{"compound": "Ta2Nb2Cr3", "space_group": "P3m1", "method": "HSE06 hybrid DFT", "atomic volume [Å³/atom]": 15.2}